Computed values

Calculations on BaZn2GeSi (I4mm) with r2SCAN yield a bare intraband plasma frequency ħω_p of 3.63 eV, a smallest eigenvalue of the unscreened plasma frequency tensor of 2.88 eV, an energy of the lowest plasmon mode of 12.85 eV, a total solar absorptance of an opaque surface of 48 %, a daylight transmittance of a 10 nm film of 20 % and an energy width ΔE of the hyperbolic window of 0.00 eV. Calculations on PaRuB4 (Cmmm) with r2SCAN yield a closest B–B contact distance of 1.71 Å, a shortest Ru–B distance of 2.27 Å and a shortest Pa–B distance of 2.67 Å. With r2SCAN, we obtain for Ti<sub>6</sub>Be<sub>23</sub> (Fm-3m, no. 225) an imaginary dielectric function ε<sub>2</sub> (interband only) at 0.5 eV of 44, an imaginary dielectric function ε<sub>2</sub> (interband only) at 0.75 eV of 38, an imaginary dielectric function ε<sub>2</sub> (interband only) at 1 eV of 42, an imaginary dielectric function ε<sub>2</sub> (interband only) at 1.25 eV of 38, an imaginary dielectric function ε<sub>2</sub> (interband only) at 1.5 eV of 31 and an imaginary dielectric function ε<sub>2</sub> (interband only) at 2 eV of 23. With r²SCAN+rVV10, we obtain for In<sub>3</sub>TeCl<sub>7</sub> (Cm, no. 8) an In 5s electron count per atom (filled states) of 0.9, an occupied In 5s band center relative to the valence band maximum of -5.95 eV, an In 5p electron count per atom (filled states) of 1.4, a Te 5s electron count per atom (filled states) of 1.7, an occupied Te 5s band center relative to the valence band maximum of -9.44 eV and a Te 5p electron count per atom (filled states) of 4.2. With r2SCAN, we obtain for SrZnIn<sub>3</sub> (Cmcm, no. 63) an electronic density of states at the Fermi level N(E<sub>F</sub>) of 0.27 per eV per atom. With r2SCAN, we obtain for La<sub>3</sub>Co<sub>2</sub>Zn<sub>4</sub> (C2/m, no. 12) a La 5d electron count per atom (filled states) of 2.7, an occupied La 5d band centre relative to E<sub>F</sub> of -1.87 eV, a La 4f electron count per atom (filled states) of 0.2, an occupied La 4f band centre relative to E<sub>F</sub> of -1.23 eV, a Co 3d electron count per atom (filled states) of 7.9 and an occupied Co 3d band centre relative to E<sub>F</sub> of -1.86 eV. With r2SCAN, we obtain for RbLaCuO3 (C2/m) a m<sub>e</sub>* of 1.90 m0. With r2SCAN, we obtain for SrIr<sub>4</sub>B<sub>4</sub> (P4<sub>2</sub>/n, no. 86) an elastic constant C<sub>11</sub> of 310 GPa, an elastic constant C<sub>12</sub> of 149 GPa, an elastic constant C<sub>13</sub> of 200 GPa, an elastic constant C<sub>33</sub> of 381 GPa, an elastic constant C<sub>44</sub> of 93.4 GPa and an elastic constant C<sub>66</sub> of 106 GPa. Calculations on double perovskite Ba<sub>2</sub>NiMoO<sub>6</sub> (Fm-3m, no. 225) with r²SCAN+U yield a modulus of elasticity in shear of 76.7 GPa, a modulus of elasticity in tension of 195 GPa, a Poisson's ratio (μ) of 0.27, a density of 6.64 g/cm3, a bulk modulus −V(∂P/∂V) of 144 GPa and a universal anisotropy of 0.25. Calculations on TlPbGeTe<sub>3</sub> (P2<sub>1</sub>/m, no. 11) with r²SCAN+rVV10 yield a product of resistivity and electron mean free path along the least favourable axis of 358 ×10⁻¹⁶ Ω m². Calculations on Na<sub>7</sub>H<sub>5</sub>O (Cmcm, no. 63) with r2SCAN yield an O 2p electron count per atom (filled states) of 5.4, an occupied O 2p band center relative to the valence band maximum of -0.73 eV, a H 1s electron count per atom (filled states) of 1.6 and an occupied H 1s band center relative to the valence band maximum of -2.14 eV. Calculations on NiGePoO (P4/nmm, no. 129) with r²SCAN+rVV10 yield a total magnetic moment per atom of 0.06 Bohr magnetons per atom. Calculations on Hf<sub>2</sub>TaTe<sub>6</sub> (C2/m, no. 12) with r²SCAN+rVV10 yield an electronic density of states at the Fermi level N(E<sub>F</sub>) of 0.38 per eV per atom. Calculations on La2NiSi3 (P6/mmm) with r2SCAN yield a CIELAB lightness L* of 75, a CIELAB red-green coordinate a* of -3, a CIE b* of 4 and a CIE 1976 a,b chroma of 5. With r2SCAN, we obtain for ScHfGa<sub>2</sub> (Amm2, no. 38) a volume of 19.1 A^3/atom. Calculations on AgZn<sub>2</sub>Al<sub>2</sub> (R-3m, no. 166) with r2SCAN yield a compression modulus of 97 GPa.